Computed values

| Compound | Symmetry | Functional | d(log moment)/d(log volume) | Bulk modulus B [GPa] |
|---|---|---|---|---|
| rhombohedral WMnFe | R-3m | r2SCAN | 2.41 | 202 |